First-principles data

DFT-PBEsol predicts that Ti₃Ir₃GeSi₂ [P6̄, #174] (+2% (0001) biaxial strain, out-of-plane dimension fixed) has a density of states within about 0.2 eV of the Fermi level of 0.836 states/eV per atom, an energy relative to the unstrained cell of 19.08 meV/atom and a mean in-plane stress, positive in tension of 10.12 GPa.

DFT (LDA) predicts that SnSi3C2Ge2 [Pmm2] (+1.6% biaxial strain in the (001) plane) has a density of states within about 0.2 eV of the Fermi level of 0.230 states/eV per atom.